First-principles data

## BeSiS$_3$ in C222$_1$
GW (G₀W₀@r2SCAN) results
calculated energy gap: 4.40 eV

## ordered Hf$_{0.75}$Zr$_{0.25}$C in R$\bar{3}$m
DFT-r2SCAN results
calculated energy gap: 0.00 eV

## Ca3WO6 in P21/c, temperature: 300
r2SCAN+U results
largest principal value of the r2SCAN+U BTE lattice thermal conductivity tensor at 300 K: 2.75 W/m·K
r2SCAN+U BTE mean phonon thermal conductivity at 300 K neglecting phonon-isotope scattering: 2.61 W/m·K
relative weight of four-phonon processes in the scattering of heat-conducting phonons at 300 K (r2SCAN+U Boltzmann transport): 19.8 %
MFP above which phonons contribute half of κ$_L$ at 300 K from the Boltzmann transport equation with r²SCAN+U: 16.3 nm
κ$_L$ along a at 300 K (BTE, r2SCAN+U): 2.51 W/m·K
lattice thermal conductivity along the b axis at 300 K (BTE, r2SCAN+U): 2.59 W/m·K

## BaTaVO$_6$ in P2$_1$
r2SCAN+rVV10 results
mass density: 6.61 g/cm^3
E$_{coh}$: 6.68 eV atom⁻¹

## wurtzite AlSb in P63mc
DD-r2SCANH with spin-orbit coupling results
difference between the lowest direct and fundamental band gaps (E$_{dir}$ − E$_g$) in DD-r2SCANH: 0.00 eV

## BiZn$_2$BF$_4$ in I$\bar{4}$
DFT-HSE06 results
formation energy from the elements: -1.95 eV atom⁻¹

## Mg$_2$Ni$_9$Ga$_8$ in P6/mmm
DFT-r2SCAN results
intrinsic (phonon-limited) resistivity along the easy transport direction at 300 K: 3.90 μΩ cm

## SrMn$_2$OTe$_2$ in Pmmn
r2SCAN+rVV10 results
shear modulus: 20 GPa
Young's modulus (Y): 51 GPa